DFT results

According to PBEsol ΔSCF on r2SCAN+rVV10 geometries, an N atom (bonded to 3 H, and to Si of the surface) of intact adsorbed NH3 on bare β-Si3N4(10-10) (coverage 0.76 per nm²) (remark: its lab check passed, but had no case like this) has a BE(N 1s) relative to E_vac of the surface prior to adsorption (single-line experimental calibration) of 408.90 eV and a N 1s BE shift from the substrate signal of 5.24 eV. According to r2SCAN ΔSCF on r2SCAN+rVV10 geometries, an N atom (bonded to 3 Si, and to Ta of the surface) of intact adsorbed trisilylamine on clean, distorted cubic TaN(100) surface (coverage 0.65 per nm²) (remark: its lab check passed, but had no case like this; the thin slab distorts; the surface is metastable, as it has a lower form; the slab is probably too thin, so it may be 0.4 eV off; at best metastable, as a reacted form is lower; a bond of the surface opens) has a N 1s core-level binding energy (CLBE, Fermi-level reference, aligned to one measured peak) of 398.52 eV, a N 1s BE shift from the substrate signal of 0.10 eV, a N 1s initial-state shift vs. the substrate line of -0.93 eV and a final-state relaxation term in BE(N 1s) − BE(substrate N 1s) of 1.03 eV. According to PBEsol ΔSCF on r2SCAN+rVV10 geometries, an N atom (in CH6AlN2; bonded to 2 H and N; accepting an H bond from N) of the adsorbed product of the step N-AlMe2* + N2H4 → N-AlMe(NHNH2)* + CH4 (earlier: AlMe3 monomer binds at N-H and loses Me as CH4) on AlN(10-10) with one NH₂ on each surface Al atom and one H on each surface N atom (coverage 1.08 per nm²) (remark: its lab check passed, but had no case like this; the product may have lower forms) has a BE(N 1s) relative to E_vac of the surface prior to adsorption (single-line experimental calibration) of 404.10 eV and a N 1s BE shift from the substrate signal of 3.16 eV. At the r2SCAN ΔSCF on r2SCAN+rVV10 geometries level, an N atom (in C16H40N4Ta; bonded to H, 2 C and Ta; donating an H bond to O) of reacted Ta(NtBu)(NEt2)3 (turned into C16H40N4Ta (with H from the slab, on O)) on hydroxyl-covered monoclinic HfO₂(-111) with OH densities of 2.3 nm⁻² (terminal) and 2.3 nm⁻² (bridging) (coverage 0.57 per nm²) (remark: its lab check passed, but had no case like this; other products may be lower) shows a BE(N 1s) relative to E_vac of the surface prior to adsorption (single-line experimental calibration) of 404.40 eV.